Relaxed structures from a DFT study of the reaction N-Zr(NH2)(NMe2)2* + NH3 → N-Zr(NH2)2(NMe2)* + HNMe2 (co-reactant's ligand exchange; following N-H* + Zr(NMe2)4 → N-Zr(NMe2)3* + HNMe2 and then N-Zr(NMe2)3* + NH3 → N-Zr(NH2)(NMe2)2* + HNMe2; the grafted Zr is bonded to one NH and one NH2 of the surface) on β-Si3N4(0001) with 6.0 NH2 and 6.0 NH per nm²

They can include metastable forms, forms that only their symmetry keeps from distorting, and reference structures, such as a clean host or a free molecule. Many lattices were held, and may come from another functional. Learned potentials proposed many of the starting structures, and made any amorphous part.

A slab (4 C, 58 H, 72 N, 45 Si and 1 Zr atoms), relaxed in r2SCAN+rVV10 with the first 60 atoms held:
180
Lattice="13.1581 0 0 -6.5791 11.3953 0 0 0 27.5" pbc="T T F"
H 10.907 0.976 6
H 6.859 1.361 6
H 1.971 1.461 6
H 4.328 4.775 6
H 0.28 5.159 6
H 8.55 5.26 6
H -2.251 8.573 6
H 6.859 8.958 6
H 1.971 9.058 6
H 4.546 1.866 6.36
H -0.657 2.727 6.36
H 9.268 3.005 6.359
H -2.033 5.664 6.36
H 5.922 6.525 6.36
H 2.69 6.803 6.359
H 4.546 9.463 6.36
H -0.657 10.323 6.36
H -3.89 10.602 6.359
N 8.772 0 7.197
Si 10.487 0.212 7.197
Si 7.731 1.378 7.197
Si 1.52 2.207 7.197
N -0.203 2.392 7.197
N 4.609 2.426 7.197
N 8.752 2.779 7.197
N 2.193 3.798 7.197
Si 3.908 4.011 7.197
Si 1.152 5.177 7.197
Si 8.099 6.006 7.197
N -1.97 6.225 7.197
N 6.376 6.19 7.197
N 2.173 6.577 7.197
N -4.386 7.597 7.197
Si -2.672 7.809 7.197
Si 7.731 8.975 7.197
Si 1.52 9.804 7.197
N -0.203 9.989 7.197
N 4.609 10.023 7.197
N -4.406 10.375 7.197
N 4.386 0 8.649
N 10.985 1.02 8.649
N 1.97 1.372 8.649
N 6.782 1.406 8.649
Si 5.059 1.591 8.649
Si -1.152 2.42 8.649
Si 9.251 3.586 8.649
N -2.193 3.798 8.649
N 4.406 4.818 8.649
N 0.203 5.205 8.649
N 8.549 5.171 8.649
Si -1.52 5.39 8.649
Si 5.427 6.218 8.649
Si 2.672 7.384 8.649
N 4.386 7.597 8.649
N -2.173 8.617 8.649
N 1.97 8.969 8.649
N 6.782 9.003 8.649
Si 5.059 9.188 8.649
Si -1.152 10.017 8.649
Si -3.908 11.183 8.649
Si 10.495 0.2 10.102
Si 7.741 1.386 10.098
Si 1.506 2.209 10.102
N -0.22 2.39 10.097
N 4.615 2.414 10.097
N 8.759 2.791 10.094
N 2.191 3.799 10.123
Si 3.909 4.002 10.102
Si 1.158 5.19 10.103
Si 8.084 6.007 10.101
N -1.964 6.209 10.095
N 6.36 6.19 10.095
N 2.181 6.591 10.092
N -4.386 7.597 10.132
Si -2.666 7.795 10.101
Si 7.739 8.988 10.102
Si 1.507 9.804 10.1
N -0.219 9.988 10.095
N 4.621 10.012 10.094
N -4.399 10.39 10.095
N 2.196 11.394 10.129
Si 5.079 1.581 11.547
N 10.989 1.002 11.558
N 1.953 1.381 11.555
N 6.799 1.402 11.552
Si -1.161 2.406 11.56
Si 9.246 3.602 11.554
N 4.402 4.807 11.552
N 0.217 5.22 11.557
N 8.528 5.173 11.556
Si -1.5 5.383 11.555
Si 5.412 6.205 11.555
Si 2.671 7.4 11.552
N 4.389 7.6 11.642
N -2.168 8.594 11.557
N 1.953 8.973 11.552
N 6.796 9.017 11.556
Si 5.077 9.184 11.555
Si -1.166 10.001 11.554
Si -3.916 11.202 11.557
N -2.193 11.392 11.65
N -2.193 3.796 11.651
N -0.158 2.414 12.946
N 4.594 2.471 12.92
N 8.751 2.725 12.937
N -2.033 6.24 12.94
N 6.411 6.21 12.941
N 2.185 6.525 12.928
N -0.16 10.008 12.936
N 4.563 10.047 12.939
N -4.401 10.312 12.933
Si 10.475 0.223 13.019
Si 7.73 1.358 13.01
Si 1.539 2.218 13.027
Si 3.904 4.032 13.024
Si 1.153 5.165 13.028
Si 8.105 6.004 13.017
Si -2.689 7.82 13.018
Si 7.721 8.956 13.019
Si 1.535 9.796 13.016
N 2.204 3.798 13.153
N 8.766 7.592 13.183
N 2.189 11.388 13.177
H 9.512 2.668 13.616
H -0.506 3.073 13.642
H -2.501 5.606 13.591
H 2.916 6.519 13.638
H 6.07 6.884 13.628
H 4.14 9.409 13.616
H -3.654 10.273 13.628
H -0.527 10.644 13.641
H 4.622 1.899 13.753
H -0.565 5.863 14.297
N 10.902 1.127 14.43
N 6.744 1.332 14.449
N 8.676 5.173 14.422
N -2.236 8.711 14.432
N 6.721 8.886 14.427
N 2.092 8.984 14.43
H 1.496 0.451 14.513
N 1.885 1.39 14.51
H 8.39 4.212 14.548
N 4.327 4.872 14.464
N 0.204 5.202 14.457
H 11.881 1.328 14.586
H 5.298 5.103 14.624
H -1.246 8.867 14.576
H 6.043 9.625 14.56
H 2.868 1.289 14.736
H 6.339 2.22 14.719
H 1.753 8.056 14.652
H 7.243 0.941 15.24
H 10.457 0.799 15.277
H 3.865 4.507 15.295
H 8.599 5.701 15.282
H -2.675 8.376 15.281
H 7.215 8.676 15.284
H 2.104 9.566 15.258
H -2.165 5.663 16.09
H 2.162 2.814 16.189
Zr 0.826 5.104 16.431
H 3.625 6.339 16.626
H 3.331 8.076 16.574
N 2.239 3.646 16.781
C -2.18 5.361 17.142
N 1.647 6.887 17.106
C 3.076 7.149 17.113
H 10.263 4.526 17.224
H 1.026 8.917 17.196
H 2.752 3.41 17.621
N -0.859 4.983 17.59
H -2.588 6.2 17.734
C 0.912 7.96 17.737
H -0.157 7.727 17.775
H 3.458 7.252 18.143
H 1.255 8.138 18.77
C -0.839 4.578 18.978
H -1.485 3.706 19.165
H 0.176 4.308 19.286
H -1.184 5.389 19.64

A slab (2 C, 54 H, 72 N, 45 Si and 1 Zr atoms), relaxed in r2SCAN+rVV10 with the first 60 atoms held:
174
Lattice="13.1581 0 0 -6.5791 11.3953 0 0 0 27.5" pbc="T T F"
H 10.907 0.976 6
H 6.859 1.361 6
H 1.971 1.461 6
H 4.328 4.775 6
H 0.28 5.159 6
H 8.55 5.26 6
H -2.251 8.573 6
H 6.859 8.958 6
H 1.971 9.058 6
H 4.546 1.866 6.36
H -0.657 2.727 6.36
H 9.268 3.005 6.359
H -2.033 5.664 6.36
H 5.922 6.525 6.36
H 2.69 6.803 6.359
H 4.546 9.463 6.36
H -0.657 10.323 6.36
H -3.89 10.602 6.359
N 8.772 0 7.197
Si 10.487 0.212 7.197
Si 7.731 1.378 7.197
Si 1.52 2.207 7.197
N -0.203 2.392 7.197
N 4.609 2.426 7.197
N 8.752 2.779 7.197
N 2.193 3.798 7.197
Si 3.908 4.011 7.197
Si 1.152 5.177 7.197
Si 8.099 6.006 7.197
N -1.97 6.225 7.197
N 6.376 6.19 7.197
N 2.173 6.577 7.197
N -4.386 7.597 7.197
Si -2.672 7.809 7.197
Si 7.731 8.975 7.197
Si 1.52 9.804 7.197
N -0.203 9.989 7.197
N 4.609 10.023 7.197
N -4.406 10.375 7.197
N 4.386 0 8.649
N 10.985 1.02 8.649
N 1.97 1.372 8.649
N 6.782 1.406 8.649
Si 5.059 1.591 8.649
Si -1.152 2.42 8.649
Si 9.251 3.586 8.649
N -2.193 3.798 8.649
N 4.406 4.818 8.649
N 0.203 5.205 8.649
N 8.549 5.171 8.649
Si -1.52 5.39 8.649
Si 5.427 6.218 8.649
Si 2.672 7.384 8.649
N 4.386 7.597 8.649
N -2.173 8.617 8.649
N 1.97 8.969 8.649
N 6.782 9.003 8.649
Si 5.059 9.188 8.649
Si -1.152 10.017 8.649
Si -3.908 11.183 8.649
Si 10.491 0.199 10.101
Si 7.74 1.388 10.1
Si 1.507 2.213 10.091
N -0.218 2.387 10.091
N 4.613 2.415 10.097
N 8.757 2.794 10.095
N 2.192 3.801 10.138
Si 3.912 4.004 10.103
Si 1.157 5.194 10.108
Si 8.085 6.009 10.101
N -1.958 6.21 10.099
N 6.36 6.191 10.092
N 2.181 6.593 10.096
N -4.386 7.599 10.13
Si -2.664 7.795 10.103
Si 7.737 8.988 10.103
Si 1.508 9.803 10.102
N -0.217 9.987 10.093
N 4.619 10.011 10.095
N -4.398 10.39 10.095
N 2.193 11.394 10.125
N 1.974 1.38 11.538
Si 5.077 1.582 11.549
Si -1.171 2.403 11.545
N 10.979 1.004 11.553
N 6.795 1.407 11.553
Si 9.246 3.608 11.555
N 4.398 4.813 11.551
N 0.222 5.21 11.563
N 8.538 5.183 11.554
Si -1.495 5.386 11.564
Si 5.415 6.214 11.553
Si 2.666 7.4 11.561
N -2.168 8.599 11.556
N 1.952 8.974 11.556
N 6.798 9.029 11.56
Si 5.077 9.192 11.561
Si -1.159 9.999 11.553
Si -3.904 11.194 11.554
N -2.187 11.39 11.645
N -2.192 3.798 11.651
N 4.386 7.605 11.65
N -0.155 2.39 12.917
N 4.568 2.463 12.921
N 8.739 2.738 12.936
N 6.435 6.244 12.922
N -2 6.255 12.946
N 2.168 6.528 12.942
N -0.156 10.01 12.936
N 4.568 10.063 12.942
Si 10.475 0.239 13.028
Si 7.728 1.366 13.01
Si 1.537 2.22 12.97
Si 3.924 4.045 13.033
Si 8.127 6.023 13.014
Si -2.669 7.825 13.024
Si 7.729 8.974 13.024
Si 1.539 9.803 13.021
N -4.408 10.348 12.951
Si 1.125 5.177 13.057
N 8.765 0 13.174
N 2.207 3.796 13.222
N -4.376 7.613 13.18
H 9.504 2.676 13.612
H -0.517 3.044 13.613
H -2.395 5.627 13.646
H 2.914 6.487 13.64
H 6.096 6.925 13.603
H 4.15 9.429 13.626
H -3.654 10.292 13.637
H -0.538 10.631 13.646
H 4.706 1.933 13.772
N 10.844 1.151 14.434
N 4.391 4.932 14.418
N 8.685 5.192 14.421
N -2.231 8.731 14.435
N 6.727 8.898 14.427
N 2.102 8.979 14.427
N 6.74 1.356 14.451
N 1.832 1.496 14.544
H 8.395 4.232 14.55
N 0.291 4.983 14.517
H 5.363 5.209 14.463
H 1.811 8.023 14.579
H -1.24 8.857 14.594
H 6.04 9.627 14.565
H 1.333 0.616 14.655
H 2.809 1.305 14.745
H 11.757 1.47 14.733
H 6.397 2.263 14.749
H -0.477 5.604 14.737
H 7.212 0.916 15.232
H 10.263 0.952 15.237
H 4.076 4.476 15.282
H 8.624 5.719 15.282
H -2.681 8.388 15.276
H 7.202 8.658 15.287
H 2.107 9.513 15.285
Zr 1.211 3.595 15.875
H 0.657 6.748 16.346
H 3.75 2.37 16.478
H -0.099 1.246 16.637
N -0.221 2.249 16.563
N 3.189 3.21 16.576
H -0.971 2.523 17.187
H 3.56 3.724 17.368
N 0.942 4.963 17.405
C 0.769 6.397 17.374
H 1.63 6.923 17.822
H -0.122 6.709 17.947
H 1.199 3.409 18.8
C 1.089 4.496 18.769
H 1.974 4.938 19.26
H 0.214 4.768 19.384

A slab (2 C, 54 H, 72 N, 45 Si and 1 Zr atoms), relaxed in r2SCAN+rVV10 with the first 60 atoms held:
174
Lattice="13.1581 0 0 -6.5791 11.3953 0 0 0 27.5" pbc="T T F"
H 10.907 0.976 6
H 6.859 1.361 6
H 1.971 1.461 6
H 4.328 4.775 6
H 0.28 5.159 6
H 8.55 5.26 6
H -2.251 8.573 6
H 6.859 8.958 6
H 1.971 9.058 6
H 4.546 1.866 6.36
H -0.657 2.727 6.36
H 9.268 3.005 6.359
H -2.033 5.664 6.36
H 5.922 6.525 6.36
H 2.69 6.803 6.359
H 4.546 9.463 6.36
H -0.657 10.323 6.36
H -3.89 10.602 6.359
N 8.772 0 7.197
Si 10.487 0.212 7.197
Si 7.731 1.378 7.197
Si 1.52 2.207 7.197
N -0.203 2.392 7.197
N 4.609 2.426 7.197
N 8.752 2.779 7.197
N 2.193 3.798 7.197
Si 3.908 4.011 7.197
Si 1.152 5.177 7.197
Si 8.099 6.006 7.197
N -1.97 6.225 7.197
N 6.376 6.19 7.197
N 2.173 6.577 7.197
N -4.386 7.597 7.197
Si -2.672 7.809 7.197
Si 7.731 8.975 7.197
Si 1.52 9.804 7.197
N -0.203 9.989 7.197
N 4.609 10.023 7.197
N -4.406 10.375 7.197
N 4.386 0 8.649
N 10.985 1.02 8.649
N 1.97 1.372 8.649
N 6.782 1.406 8.649
Si 5.059 1.591 8.649
Si -1.152 2.42 8.649
Si 9.251 3.586 8.649
N -2.193 3.798 8.649
N 4.406 4.818 8.649
N 0.203 5.205 8.649
N 8.549 5.171 8.649
Si -1.52 5.39 8.649
Si 5.427 6.218 8.649
Si 2.672 7.384 8.649
N 4.386 7.597 8.649
N -2.173 8.617 8.649
N 1.97 8.969 8.649
N 6.782 9.003 8.649
Si 5.059 9.188 8.649
Si -1.152 10.017 8.649
Si -3.908 11.183 8.649
N 8.772 -0.001 10.127
Si 10.492 0.199 10.101
Si 7.74 1.389 10.101
Si 1.506 2.213 10.09
N -0.218 2.388 10.091
N 4.614 2.414 10.098
N 8.758 2.794 10.096
N 2.192 3.801 10.139
Si 3.913 4.004 10.104
Si 1.158 5.194 10.107
Si 8.085 6.008 10.101
N -1.959 6.211 10.098
N 6.359 6.189 10.093
N 2.181 6.593 10.095
N -4.386 7.598 10.13
Si -2.664 7.795 10.103
Si 7.738 8.987 10.103
Si 1.508 9.804 10.102
N -0.217 9.987 10.093
N 4.62 10.011 10.095
N -4.398 10.389 10.095
N 1.973 1.38 11.536
Si -1.172 2.405 11.545
N 10.981 1.004 11.553
N 6.797 1.408 11.556
Si 5.078 1.58 11.55
Si 9.246 3.608 11.556
N -2.192 3.799 11.65
N 4.398 4.811 11.555
N 0.222 5.212 11.56
N 8.536 5.182 11.556
Si -1.496 5.387 11.563
Si 5.415 6.213 11.555
Si 2.668 7.401 11.559
N 4.388 7.603 11.648
N -2.169 8.6 11.555
N 1.953 8.975 11.556
N 6.799 9.027 11.559
Si 5.078 9.19 11.559
Si -1.159 9.999 11.552
Si -3.904 11.193 11.553
N -2.187 11.389 11.643
N -0.156 2.397 12.917
N 4.561 2.458 12.921
N 8.743 2.736 12.938
N 6.434 6.242 12.926
N -1.999 6.259 12.944
N 2.172 6.528 12.938
N -0.154 10.012 12.935
N 4.568 10.059 12.94
N -4.409 10.347 12.948
Si 10.48 0.236 13.027
Si 7.73 1.364 13.014
Si 1.534 2.218 12.968
Si 3.921 4.04 13.035
Si 8.127 6.021 13.018
Si -2.671 7.826 13.023
Si 7.727 8.974 13.024
Si 1.541 9.802 13.023
Si 1.121 5.185 13.054
N 2.201 3.798 13.229
N -4.378 7.613 13.179
N 2.19 11.394 13.18
H 9.505 2.68 13.617
H -0.513 3.054 13.612
H 2.907 6.497 13.646
H 6.097 6.928 13.604
H 4.158 9.426 13.628
H -3.659 10.296 13.638
H -0.535 10.634 13.644
H -2.378 5.63 13.652
H 4.692 1.93 13.775
N 10.872 1.143 14.432
N 4.395 4.917 14.425
N 8.688 5.192 14.424
N -2.235 8.734 14.433
N 6.727 8.899 14.429
N 2.095 8.975 14.428
N 6.741 1.351 14.452
N 1.829 1.492 14.539
N 0.285 5.004 14.514
H 5.364 5.207 14.458
H 8.396 4.234 14.559
H 1.801 8.021 14.586
H -1.244 8.865 14.594
H 6.051 9.635 14.575
H 1.295 0.636 14.669
H 2.801 1.268 14.729
H 11.805 1.437 14.698
H 6.382 2.251 14.75
H -0.428 5.683 14.75
H 7.213 0.915 15.236
H 10.322 0.915 15.249
H 4.11 4.451 15.289
H 8.634 5.722 15.284
H -2.689 8.401 15.275
H 7.205 8.655 15.286
H 2.102 9.512 15.284
Zr 1.297 3.635 15.836
H -1.608 4.084 16.452
H 3.659 2.139 16.57
N -0.256 2.48 16.595
N 3.193 3.039 16.611
H 10.797 2.531 16.831
H 12.276 0.495 17.006
H 0.875 0.763 17.023
C -1.468 3.154 17.012
H 1.03 6.091 17.094
N 1.376 5.152 17.246
C -0.088 1.217 17.275
H 3.699 3.613 17.276
H -1.453 3.406 18.086
H 1.721 5.083 18.196
H -0.119 1.33 18.372

A slab (2 C, 54 H, 72 N, 45 Si and 1 Zr atoms), relaxed in r2SCAN+rVV10 with the first 60 atoms held:
174
Lattice="13.1581 0 0 -6.5791 11.3953 0 0 0 27.5" pbc="T T F"
H 10.907 0.976 6
H 6.859 1.361 6
H 1.971 1.461 6
H 4.328 4.775 6
H 0.28 5.159 6
H 8.55 5.26 6
H -2.251 8.573 6
H 6.859 8.958 6
H 1.971 9.058 6
H 4.546 1.866 6.36
H -0.657 2.727 6.36
H 9.268 3.005 6.359
H -2.033 5.664 6.36
H 5.922 6.525 6.36
H 2.69 6.803 6.359
H 4.546 9.463 6.36
H -0.657 10.323 6.36
H -3.89 10.602 6.359
N 8.772 0 7.197
Si 10.487 0.212 7.197
Si 7.731 1.378 7.197
Si 1.52 2.207 7.197
N -0.203 2.392 7.197
N 4.609 2.426 7.197
N 8.752 2.779 7.197
N 2.193 3.798 7.197
Si 3.908 4.011 7.197
Si 1.152 5.177 7.197
Si 8.099 6.006 7.197
N -1.97 6.225 7.197
N 6.376 6.19 7.197
N 2.173 6.577 7.197
N -4.386 7.597 7.197
Si -2.672 7.809 7.197
Si 7.731 8.975 7.197
Si 1.52 9.804 7.197
N -0.203 9.989 7.197
N 4.609 10.023 7.197
N -4.406 10.375 7.197
N 4.386 0 8.649
N 10.985 1.02 8.649
N 1.97 1.372 8.649
N 6.782 1.406 8.649
Si 5.059 1.591 8.649
Si -1.152 2.42 8.649
Si 9.251 3.586 8.649
N -2.193 3.798 8.649
N 4.406 4.818 8.649
N 0.203 5.205 8.649
N 8.549 5.171 8.649
Si -1.52 5.39 8.649
Si 5.427 6.218 8.649
Si 2.672 7.384 8.649
N 4.386 7.597 8.649
N -2.173 8.617 8.649
N 1.97 8.969 8.649
N 6.782 9.003 8.649
Si 5.059 9.188 8.649
Si -1.152 10.017 8.649
Si -3.908 11.183 8.649
Si 10.492 0.199 10.101
Si 7.741 1.388 10.1
Si 1.507 2.213 10.091
N -0.218 2.387 10.091
N 4.613 2.414 10.098
N 8.758 2.794 10.095
N 2.192 3.8 10.134
Si 3.912 4.004 10.102
Si 1.157 5.192 10.108
Si 8.085 6.009 10.1
N -1.957 6.211 10.099
N 6.36 6.192 10.092
N 2.18 6.593 10.096
N -4.386 7.599 10.13
Si -2.664 7.795 10.103
Si 7.737 8.988 10.103
Si 1.507 9.803 10.102
N -0.217 9.987 10.093
N 4.619 10.011 10.095
N -4.398 10.389 10.095
N 2.193 11.394 10.125
N 1.971 1.379 11.539
Si 5.077 1.582 11.549
Si -1.172 2.405 11.545
N 4.401 4.812 11.549
N 10.98 1.005 11.553
N 6.796 1.407 11.553
Si 9.246 3.609 11.554
N 0.224 5.207 11.564
N 8.538 5.183 11.554
Si -1.493 5.387 11.565
Si 5.416 6.214 11.553
Si 2.665 7.399 11.562
N -2.17 8.601 11.555
N 1.952 8.974 11.557
N 6.798 9.027 11.559
Si 5.077 9.19 11.561
Si -1.161 10 11.552
Si -3.905 11.194 11.555
N -2.188 11.391 11.646
N -2.192 3.8 11.65
N 4.385 7.603 11.65
N -0.158 2.397 12.917
N 4.573 2.464 12.922
N 8.74 2.737 12.935
N 6.437 6.243 12.921
N -1.991 6.261 12.947
N 2.165 6.528 12.944
N -0.157 10.011 12.936
N 4.567 10.061 12.942
Si 10.476 0.237 13.026
Si 7.729 1.365 13.01
Si 1.533 2.22 12.972
Si 3.923 4.044 13.03
Si 8.129 6.022 13.015
Si -2.669 7.826 13.024
Si 7.729 8.973 13.023
Si 1.538 9.803 13.021
N -4.41 10.348 12.95
Si 1.128 5.172 13.059
N 8.765 -0.001 13.175
N 2.211 3.792 13.206
N -4.376 7.613 13.18
H 9.503 2.68 13.614
H -0.52 3.052 13.611
H 2.915 6.488 13.637
H 6.097 6.925 13.601
H 4.151 9.427 13.626
H -3.658 10.296 13.639
H -0.541 10.629 13.647
H -2.354 5.633 13.664
H 4.698 1.925 13.77
N 10.852 1.148 14.433
N 4.384 4.941 14.412
N 8.683 5.19 14.423
N -2.236 8.735 14.435
N 6.728 8.896 14.428
N 2.095 8.978 14.429
N 6.741 1.357 14.452
N 1.807 1.497 14.549
N 0.31 4.98 14.529
H 5.356 5.217 14.461
H 8.382 4.235 14.553
H 1.783 8.028 14.581
H -1.245 8.859 14.601
H 6.044 9.627 14.57
H 1.28 0.634 14.664
H 11.78 1.433 14.721
H 6.401 2.267 14.745
H 2.773 1.278 14.769
H -0.381 5.668 14.805
H 7.217 0.922 15.234
H 10.291 0.916 15.242
H 4.058 4.508 15.284
H 8.625 5.72 15.282
H -2.694 8.4 15.274
H 7.204 8.651 15.286
H 2.088 9.515 15.285
Zr 1.198 3.584 15.908
H 3.856 2.462 16.263
H 2.123 6.239 16.317
N 3.197 3.183 16.536
N -0.28 2.3 16.59
H -0.152 1.338 16.882
H -1.17 2.625 16.951
C 1.754 6.122 17.344
H 3.523 3.568 17.416
N 1.022 4.882 17.498
H 1.122 7 17.57
H 2.631 6.171 18.012
H 0.023 3.76 18.946
C 0.584 4.693 18.856
H -0.06 5.523 19.193
H 1.433 4.646 19.562

A slab (2 C, 54 H, 72 N, 45 Si and 1 Zr atoms), relaxed in r2SCAN+rVV10 with the first 60 atoms held:
174
Lattice="13.1581 0 0 -6.5791 11.3953 0 0 0 27.5" pbc="T T F"
H 10.907 0.976 6
H 6.859 1.361 6
H 1.971 1.461 6
H 4.328 4.775 6
H 0.28 5.159 6
H 8.55 5.26 6
H -2.251 8.573 6
H 6.859 8.958 6
H 1.971 9.058 6
H 4.546 1.866 6.36
H -0.657 2.727 6.36
H 9.268 3.005 6.359
H -2.033 5.664 6.36
H 5.922 6.525 6.36
H 2.69 6.803 6.359
H 4.546 9.463 6.36
H -0.657 10.323 6.36
H -3.89 10.602 6.359
N 8.772 0 7.197
Si 10.487 0.212 7.197
Si 7.731 1.378 7.197
Si 1.52 2.207 7.197
N -0.203 2.392 7.197
N 4.609 2.426 7.197
N 8.752 2.779 7.197
N 2.193 3.798 7.197
Si 3.908 4.011 7.197
Si 1.152 5.177 7.197
Si 8.099 6.006 7.197
N -1.97 6.225 7.197
N 6.376 6.19 7.197
N 2.173 6.577 7.197
N -4.386 7.597 7.197
Si -2.672 7.809 7.197
Si 7.731 8.975 7.197
Si 1.52 9.804 7.197
N -0.203 9.989 7.197
N 4.609 10.023 7.197
N -4.406 10.375 7.197
N 4.386 0 8.649
N 10.985 1.02 8.649
N 1.97 1.372 8.649
N 6.782 1.406 8.649
Si 5.059 1.591 8.649
Si -1.152 2.42 8.649
Si 9.251 3.586 8.649
N -2.193 3.798 8.649
N 4.406 4.818 8.649
N 0.203 5.205 8.649
N 8.549 5.171 8.649
Si -1.52 5.39 8.649
Si 5.427 6.218 8.649
Si 2.672 7.384 8.649
N 4.386 7.597 8.649
N -2.173 8.617 8.649
N 1.97 8.969 8.649
N 6.782 9.003 8.649
Si 5.059 9.188 8.649
Si -1.152 10.017 8.649
Si -3.908 11.183 8.649
Si 10.491 0.199 10.101
Si 7.74 1.388 10.1
Si 1.507 2.213 10.09
N -0.218 2.387 10.091
N 4.613 2.414 10.097
N 8.758 2.794 10.095
N 2.192 3.801 10.138
Si 3.912 4.004 10.103
Si 1.157 5.194 10.109
Si 8.085 6.009 10.101
N -1.958 6.21 10.099
N 6.36 6.191 10.092
N 2.181 6.593 10.096
N -4.386 7.599 10.131
Si -2.664 7.795 10.103
Si 7.737 8.988 10.103
Si 1.508 9.803 10.102
N -0.217 9.987 10.093
N 4.62 10.011 10.095
N -4.398 10.389 10.095
N 2.193 11.394 10.126
N 1.974 1.38 11.537
Si 5.077 1.582 11.549
Si -1.171 2.402 11.545
N 10.979 1.004 11.553
N 6.795 1.407 11.553
Si 9.246 3.608 11.555
N 4.399 4.813 11.551
N 0.223 5.21 11.565
N 8.538 5.183 11.554
Si -1.495 5.386 11.565
Si 5.415 6.215 11.553
Si 2.666 7.4 11.562
N -2.168 8.599 11.556
N 1.951 8.974 11.556
N 6.799 9.028 11.56
Si 5.077 9.192 11.561
Si -1.159 9.999 11.552
Si -3.904 11.194 11.554
N -2.187 11.39 11.645
N -2.191 3.798 11.652
N 4.386 7.605 11.651
N -0.154 2.389 12.917
N 4.569 2.463 12.92
N 8.739 2.738 12.936
N 6.436 6.244 12.921
N -1.999 6.254 12.948
N 2.168 6.528 12.943
N -0.157 10.01 12.937
N 4.568 10.063 12.943
Si 10.475 0.239 13.028
Si 7.728 1.366 13.01
Si 1.538 2.22 12.969
Si 3.925 4.045 13.033
Si 8.127 6.023 13.014
Si -2.668 7.824 13.024
Si 7.729 8.974 13.023
Si 1.538 9.803 13.021
N -4.408 10.348 12.95
Si 1.126 5.177 13.059
N 8.764 -0.001 13.173
N 2.208 3.796 13.221
N -4.376 7.613 13.179
H 9.506 2.672 13.61
H -0.516 3.043 13.612
H -2.399 5.627 13.646
H 2.915 6.487 13.639
H 6.096 6.925 13.603
H 4.149 9.429 13.625
H -3.652 10.291 13.635
H -0.539 10.633 13.645
H 4.705 1.932 13.771
N 10.842 1.151 14.433
N 4.392 4.932 14.417
N 8.684 5.192 14.421
N -2.231 8.73 14.436
N 6.729 8.899 14.428
N 2.099 8.98 14.428
N 6.74 1.356 14.451
N 1.838 1.494 14.542
H 8.397 4.231 14.547
N 0.295 4.982 14.522
H 5.364 5.206 14.465
H 1.808 8.024 14.582
H -1.239 8.856 14.595
H 6.041 9.627 14.565
H 1.344 0.612 14.651
H 2.816 1.307 14.739
H 11.755 1.469 14.734
H 6.396 2.262 14.748
H -0.478 5.598 14.738
H 7.212 0.916 15.232
H 10.261 0.952 15.236
H 4.071 4.483 15.283
H 8.618 5.718 15.283
H -2.68 8.385 15.277
H 7.203 8.658 15.288
H 2.105 9.515 15.285
Zr 1.205 3.584 15.877
H 0.597 6.718 16.395
H 3.759 2.394 16.48
H -0.096 1.217 16.608
N -0.219 2.221 16.55
N 3.186 3.224 16.583
H -0.966 2.486 17.181
H 3.541 3.734 17.385
N 0.896 4.92 17.427
C 0.691 6.349 17.418
H 1.527 6.886 17.899
H -0.222 6.629 17.974
H 1.153 3.347 18.799
C 1.017 4.432 18.785
H 1.877 4.886 19.308
H 0.119 4.669 19.381
